DFT results

Compound	Symmetry	System	Method	Theoretical ε(lowest unoccupied) − ε(highest occupied) [eV]
Mo3GaSe3	P6_3/m, #176	Pb on the Ga site, substitution level 1/4	HSE06	0.000